Computed values

Crystal  Symmetry  Functional  Result  experimental value
geversite (platinum diantimonide)  -  HSE  shear modulus of a randomly oriented polycrystal 74.7 GPa; Young's modulus (isotropic average) 187 GPa; isotropic Poisson's ratio 0.249; C11 259 GPa; C12 56.5 GPa; C13 56.5 GPa  C11 260 GPa (pyrite, single crystal, 298 K, ultrasonic pulse-echo), C12 68 GPa (pyrite, single crystal, 298 K, ultrasonic pulse-echo)
RhSb3  Im-3  r2SCANh  C33 203 GPa; C44 56.6 GPa; C66 56.6 GPa  -